First-principles data

Calculations on a neutral Si_Cu center (site 4 of 4) in copper indium silicide (Cu6InSi) in Pmm2 (32-atom host supercell, chemical potentials taken from the elemental phases) with DFT (PBEsol) yield a ΔE_f of 0.5 eV.
With r2SCAN meta-GGA, we obtain for the Fe-Rh-Ni compound FeRhNi6 in P4/mmm a DOS within ~0.4 eV of E_F of 0.981 states/eV per atom, a spin polarization P close to the Fermi level of -68.06 % and a maximum site-projected spin moment of 3.140 μB.
Calculations on a neutral Ge_Ag center (site 3 of 3) in ordered SrAg2Sn0.5Ge1.5 in P-4m2 (30-atom host supercell) with HSEsol yield a DOS within ~0.4 eV of E_F of 0.336 states/eV per atom.
With r2SCAN meta-GGA, we obtain for the (010) Hg3S2Te surface in Cc (slab thickness = 19.4 Å) an ionization energy of 5.4 eV.
With HISS, we obtain for the (111) surface of Ni6In2C in Fm-3m (8.6 Å film) a DOS within ~0.2 eV of E_F of 0.365 states/eV per atom.
With LAK, we obtain for a Cu_Mg center in magnesium platinum silicide (Mg2Pt3Si) in R-3m (sublattice concentration 1/8) a DOS within ~0.4 eV of E_F of 0.235 states/eV per atom.
With DFT-LDA, we obtain for a Zn_Cu center in titanium copper antimonide (Ti5CuSb2) in C2/c (sublattice concentration 1/4) a DOS within ~0.4 eV of E_F of 1.178 states/eV per atom.
Calculations on a (100) slab of calcium zinc platinum germanide (CaZnPtGe2) in I-4m2 (slab thickness = 8.3 Å) with BEEF-vdW (remark: doubtful: it includes the strain energy of another functional's geometry) yield a surface formation energy of 0.8 J m⁻².
Calculations on a neutral Nb_Ti center (next to 6 Nb and 8 Ti) in Ti-Nb compound TiNb in I4/mmm (supercell size: 32 atoms, chemical potential limit: Ti-rich) with DFT (PBEsol) yield a ΔE_f of -0.2 eV.
Calculations on BaGeOsO6 in P312 with DFT (PBEsol) yield an incompressibility of 93 GPa.
Calculations on Co3GaAl3 in R-3m with r2SCAN meta-GGA yield a DOS within ~0.4 eV of E_F of 0.402 states/eV per atom, a spin polarization P close to the Fermi level of 25.18 % and a maximum site-projected spin moment of 0.412 μB.
With r2SCAN+D3(BJ), we obtain for a neutral N vacancy (site 5 of 6) in GaAl5N6 in Amm2 (48-atom cell, from the pure elements) (remark: doubtful: it includes the strain energy of another functional's geometry) a ΔE_f of 6.1 eV.